Computed values

Crystal	System	Method	Remark	Result
an O vacancy in amorphous In-Zn oxide (In:Zn = 1:1)	162-atom sample no. 3	r2SCAN meta-GGA	a learned potential made the glass; not checked against measurements	average relative energy across all O sites, each only locally relaxed, with the most stable configuration found as zero, charge +2 1.34 eV
interstitial H in amorphous In2O3 (in cells of 150 atoms)	150-atom sample no. 3	r2SCAN meta-GGA	a learned potential made the glass; not checked against measurements	mean ΔE over all O sites (reference: most stable form found), charge +1 0.82 eV; root-mean-square deviation of the site energy from its mean over all O sites, q = +1 0.35 eV